Simulation summary

crystal & symmetry & system & method & result \\
\hline
(111) fluorite NpO$_2$ surface & - & 12.3 Å film & DFT-PBEsol & γ$_{surf}$ 0.97 J/m2 \\
In$_7$GaSe$_6$S$_2$ & P3m1, No. 156 & neutral interstitial S, 48-atom cell, from the pure elements & r²SCAN+D4 & defect formation energy 0.86 eV \\
AgZn$_4$ & C2/m, No. 12 & neutral Zn-on-Ag antisite, 30-atom cell & hybrid DFT (HSE06) & N(E) within ~0.4 eV of E$_F$ 0.255 states/eV per atom \\
PtFe$_5$ & P-1, No. 2 & - & PBEsol+DMFT & calculated E$_{gap}$ 0.00 eV \\